Calculated properties

amorphous SiO2 surface bearing 4.1 OH groups per nm², reaction BuNH2 → C4H10N* + H* (by N-H scission, opening one of the surface's Si-O bonds; BuNH2 = butylamine), in-plane cell area 1.45 nm²
functional: r2SCAN+rVV10
remark: one patch of a glass that a learned potential made; the slab has a lower form
Bader charge of the reacting Si atom at the transition state: 3.32 e
Bader charge of the reacting O atom at the transition state: -1.54 e
Bader charge of the reacting N atom at the transition state: -1.50 e
Bader charge of the reacting H atom at the transition state: 0.54 e